| Compound | System | Method | Remark | Result |
|---|---|---|---|---|
| β-Si3N4 | N vacancy (V_N), on N bonded to 3 Si at 1.74 Å on average, magnetization 1 μB per cell at charge -2 and 0 μB per cell at charge -3 | HSE06 | such barriers missed their lab check, and real ones can be far lower | classical capture barrier from the configuration-coordinate curves (electron capture at charge -2) 0.09 eV; Marcus capture barrier (electron capture at charge -2) 0.09 eV |
| reaction Mo((CH3)3CN)2(N(CH3)2)2(g) + 6 (CH3)3CNH2(g) → Mo(s) + 12 CH3CH2CH3(g) + 5 N2(g) | - | ωB97M(2) with measured sublimation enthalpies | the same calculation in ωB97M-V missed its lab check | reaction enthalpy at 298 K -4.52 eV |